In1 Pd3 (Pm-3m, No. 221) by DFT-PBEsol → atomic volume 16 A^3/atom
Mg1 N4 Zr3 (I4/mmm, No. 139) by DFT-PBEsol → bulk modulus B0 243 GPa
Ba2 Fe3 O8 Y1 (P4/mmm, No. 123), F incorporated on the O sublattice (site 3 of 3), 6.25% F-doped by DFT-HSE06 (remark: not the ground state; doubtful: the cell isn't fully relaxed) → D(E) averaged from about 0.4 eV below to about 0.4 eV above EF 0.070 states/eV per atom, spin polarisation near the Fermi level -99.41 %, net μ_spin per cell 29 μB, largest atomic spin magnetic moment 4.137 μB
As1 Cd1 In1 S1 (R3m, No. 160) by DFT-PBEsol (remark: without LO-TO splitting) → highest Γ-point phonon frequency 270 cm^-1